Computed values

formula & symmetry & case & functional & remark & result & experiment \\
\hline
Ti3NbGe8 & C222 & - & HSE06 & - & electronic DOS in a window of about ±0.4 eV centered on the Fermi energy 0.236 states/eV per atom & - \\
rhombohedral AuSn$_{2}$Bi (11$\bar{2}$0) & R3m, no. 160 & 8.5 Å thick film & r²SCAN & - & mean nearest-neighbour (NN) spacing 2.833 angstrom; extent of the slab's atomic coordinates along the surface normal 7.112 angstrom; shortest interatomic contact 2.730 angstrom & - \\
LiLa2MoO6 & P21/c & neutral O vacancy (site 3 of 3), 40-atom cell, from the pure elements & HSE06 & - & formation enthalpy 4.97 eV & - \\
rhombohedral CoPt$_{2}$Cu (11$\bar{2}$0) & R3m, no. 160 & 5.3 Å thick film & HSE06 & doubtful: it includes the strain energy of another functional's geometry & E$_{surf}$ 1.84 J m⁻² & - \\
KMnCl3 & P21/m & - & PBEsol & not the ground state & E$_{form}$ -1.43 eV per atom & KMnCl3 (phase not stated): formation enthalpy = -223.4 kcal/mol (298 K, solution calorimetry) \\
tetragonal SrZn$_{2}$AlSi (100) & I4mm, no. 107 & 4.2 Å thick film & LDA & doubtful: it includes the strain energy of another functional's geometry & E$_{surf}$ 1.23 J m⁻² & - \\
monoclinic Na$_{3}$VBr$_{6}$ & C2, no. 5 & neutral Br monovacancy (site 2 of 3), 30 atoms/cell & r²SCAN & - & calculated highest occupied to lowest unoccupied eigenvalue gap 0.034 eV & - \\
rhombohedral Pb$_{3}$SnS$_{3}$Se (11$\bar{2}$0) & R3m, no. 160 & 6.3 Å thick film & HISS+SOC & doubtful: the cell's symmetry or starting geometry may have kept it from a lower structure & calculated energy gap 0.92 eV & - \\